monoclinic Gd2O3 [C2/m] by r2SCAN meta-GGA -> largest atomic moment 6.85 μB, magnetisation 0.00 T, lead of parallel spins over the best other order -5 meV per magnetic atom
eta-W6Fe6C by r2SCAN meta-GGA -> largest atomic moment 2.59 μB, magnetisation 0.98 T, size of the spin polarisation at Fermi level 17 %, lead of parallel spins over the best other order 104 meV per magnetic atom
Ti3AuN [Pm-3m] by r2SCAN meta-GGA -> largest atomic moment 0.25 μB, magnetisation 0.20 T, size of the spin polarisation at Fermi level 64 %, lead of parallel spins over the best other order 8 meV per magnetic atom
MnCo7 [Fm-3m] by r2SCAN meta-GGA -> largest atomic moment 3.31 μB, magnetisation 2.07 T, size of the spin polarisation at Fermi level 57 %, lead of parallel spins over the best other order 123 meV per magnetic atom
Sc3NbO [Pm-3m] by r2SCAN meta-GGA -> largest atomic moment 0.60 μB, magnetisation 0.14 T, size of the spin polarisation at Fermi level 45 %, lead of parallel spins over the best other order 25 meV per magnetic atom
MgCoPt6O12 [Pmmm] by r2SCAN+U -> largest atomic moment 2.66 μB, magnetisation 0.00 T, lead of parallel spins over the best other order -2 meV per magnetic atom
U2Tc [Cmmm] by r2SCAN meta-GGA -> largest atomic moment 1.33 μB, magnetisation 0.06 T, size of the spin polarisation at Fermi level 9 %, lead of parallel spins over the best other order -4 meV per magnetic atom
La2SiO2 [I4/mmm] by r2SCAN+rVV10 -> largest atomic moment 0.55 μB, magnetisation 0.00 T, lead of parallel spins over the best other order -25 meV per magnetic atom
SrCr3(P2O7)2 [P21/c] by r2SCAN+U -> largest atomic moment 3.17 μB, magnetisation 0.00 T, lead of parallel spins over the best other order -9 meV per magnetic atom
EuCuTeF [P4/nmm] by r2SCAN meta-GGA (remark: the magnetic order is undecided) -> largest atomic moment 6.76 μB, magnetisation 1.01 T, lead of parallel spins over the best other order 0.0 meV per magnetic atom
In2VO5 [Pna21] by r2SCAN+U (remark: the magnetic order is undecided) -> largest atomic moment 0.75 μB, magnetisation 0.12 T, lead of parallel spins over the best other order 1 meV per magnetic atom
Mn4Fe3Al [Fmmm] by r2SCAN meta-GGA -> largest atomic moment 3.49 μB, magnetisation 0.53 T, size of the spin polarisation at Fermi level 9 %
MnGe2 [I4/mcm] by r2SCAN meta-GGA -> largest atomic moment 2.69 μB, magnetisation 0.00 T, size of the spin polarisation at Fermi level 0.00 %, lead of parallel spins over the best other order -18 meV per magnetic atom
Sc2MnCo3 [R-3m] by revTPSS -> largest atomic moment 2.13 μB, magnetisation 0.51 T, size of the spin polarisation at Fermi level 6 %, lead of parallel spins over the best other order 12 meV per magnetic atom
Zr5Cd3 [P4/mmm] by r2SCAN meta-GGA (remark: the magnetic order is undecided) -> largest atomic moment 0.48 μB, magnetisation 0.04 T, size of the spin polarisation at Fermi level 2 %, lead of parallel spins over the best other order 1 meV per magnetic atom
RaAg2MnV2O8 [P-3] by r2SCAN+U (remark: the magnetic order is undecided) -> largest atomic moment 4.19 μB, magnetisation 0.29 T, lead of parallel spins over the best other order 0.0 meV per magnetic atom
USi3 [Pm-3m] by r2SCAN meta-GGA -> largest atomic moment 1.07 μB, magnetisation 0.00 T, size of the spin polarisation at Fermi level 0.00 %, lead of parallel spins over the best other order -34 meV per magnetic atom
Li2Cr(CO3)(PO4) [P21] by r2SCAN+U -> largest atomic moment 2.44 μB, magnetisation 0.00 T, lead of parallel spins over the best other order -1 meV per magnetic atom
K2MnCr2S6 [C2/m] by r2SCAN meta-GGA (remark: the magnetic order is undecided) -> largest atomic moment 3.17 μB, magnetisation 0.44 T, lead of parallel spins over the best other order 0.0 meV per magnetic atom
PuRh2Si2 [I4/mmm] by r2SCAN meta-GGA -> largest atomic moment 4.89 μB, magnetisation 0.00 T, size of the spin polarisation at Fermi level 0.00 %, lead of parallel spins over the best other order -33 meV per magnetic atom
Ca2La3N4 [C2/m] by optB86b-vdW (remark: the magnetic order is undecided) -> largest atomic moment 0.02 μB, magnetisation 0.04 T, size of the spin polarisation at Fermi level 7 %
NiFeO(PO4) [Pnma] by r2SCAN+U -> largest atomic moment 3.90 μB, magnetisation 0.00 T, lead of parallel spins over the best other order -69 meV per magnetic atom
Gd2Co3Ga9 [Cmcm] by r2SCAN meta-GGA (remark: the magnetic order is undecided) -> largest atomic moment 7.09 μB, magnetisation 0.00 T, size of the spin polarisation at Fermi level 0.00 %, lead of parallel spins over the best other order -3 meV per magnetic atom
inverse spinel FeGa2O4 [Imma] by r2SCAN meta-GGA -> largest atomic moment 3.40 μB, magnetisation 0.00 T, lead of parallel spins over the best other order -27 meV per magnetic atom